First-principles data

Q: What does PBEsol give for CaMnSi2O6 (R-3, rhombohedral) (-1% uniaxial strain along [11-20]) (remark: without LO-TO splitting)?
A: The highest optical phonon frequency at Γ is 1045 1/cm.

Task: estimate the PET-OMAD-S (machine-learned potential) result for TaNb2Mo2Rh (I4mm, tetragonal) (at 8 GPa) (remark: without LO-TO splitting).
Answer: highest optical phonon frequency at Γ 266 1/cm

Q: What does PET-MAD-S 1.6 (machine-learned potential) give for MoRh2Cu (I4/mmm, tetragonal)?
A: The highest Gamma-point phonon wavenumber of the calculated cell is 240.7 1/cm.

Q: What does r2SCAN give for NaSnIrH6 (P3m1)?
A: The m_e* is 0.67 m0.

Q: What does r2SCAN give for Pd2Ga3 (P-3m1, trigonal)?
A: The density of electronic states g(E) within roughly 0.2 eV on either side of the Fermi level is 0.268 states/eV per atom.

Task: estimate the PBEsol result for Pt2Mo-type MoNi2 (Immm, orthorhombic) (-3% biaxial strain in the (001) plane).
Answer: lowest optical-branch frequency at the BZ center (negative for an imaginary mode) 178.0 1/cm

Q: What does r²SCAN+D3(BJ) give for Bi4O7 (P-1, triclinic) (+2% biaxial strain in the (001) plane)?
A: The average electronic part of the relative permittivity is 6.017 and the static refractive index n(0) averaged over directions is 2.453.

Task: estimate the PBEsol result for KLi2P (R-3m, rhombohedral).
Answer: enthalpy of formation -0.5 eV/atom

Q: What does PBEsol give for HfCuSi2 (P4/nmm, tetragonal)?
A: The lowest optical-branch frequency at the BZ center (negative for an imaginary mode) is 108.2 1/cm.

Task: estimate the r2SCAN result for TlAsSe2 (R3m).
Answer: lowest optical-branch frequency at the BZ center (negative for an imaginary mode) 34.44 1/cm

Task: estimate the r2SCAN result for Hf5S (C2/m, monoclinic).
Answer: density 12.17 g/cc, mean NN distance 2.801 Å, cell length a 10.84 Å, b-axis lattice constant 3.218 Å, c-axis lattice parameter 7.632 Å and lattice parameter β (conventional cell) 108.7 deg

Q: What does vdW-DF3-opt1 give for Y2SeS2 (C2/c, monoclinic)?
A: The enthalpy of formation is -2.2 eV/atom.

Q: What does r2SCAN give for Li2H4O2BrI (Pmm2, orthorhombic)?
A: The m_e* is 0.38 m0.

Task: estimate the PBEsol+D3 result for Zn4Se3Te (Cm).
Answer: enthalpy of formation -0.5 eV/atom

Task: estimate the BLYP+D3(BJ) result for ordered In0.8Al0.2P (R3m, rhombohedral).
Answer: mean atomic volume 25 Å³ per atom

Task: estimate the HSE06 result for MAX-phase niobium gallium carbide (+2.4% biaxial strain in the (11-20) plane).
Answer: mean atomic volume 15 Å³ per atom